Calculated properties

hexagonal TiTcSi (P-62m, No. 189) by r²SCAN -> total magnetic moment per atom 0.00 μB per atom
triclinic N2S4O4 (P1, No. 1), scheme: MBD, parts: molecules by PBE+MBD -> equilibrium volume V_0 at the PBE+MBD level 18.20 Å³ per atom, lattice energy (PBE+MBD) 119.8 kJ/mol
orthorhombic KAsTeO6 (Imma, No. 74) by r2SCAN+rVV10 -> total magnetic moment per atom 0.00 μB per atom
tetragonal UNi2P2 (I4/mmm, No. 139) by r²SCAN -> density 9.66 g/cm³, formation energy with respect to competing phases 59 meV/atom, cohesive energy of the solid 5.20 eV per atom, electronic DOS g(E_F) 0.48 per eV per atom